Computed values

At the PET-OMat-S (machine-learned potential) level, Ca2BiVO6 in I4/m shows a volume of 13.4 Å³ per atom.

According to GGA-PBEsol, ordered Ga0.5Al0.5N in P3m1, #156 (under biaxial strain of +0.8% in the (0001) plane) (remark: without LO-TO splitting) has a highest zone-center phonon frequency of 759 cm⁻¹.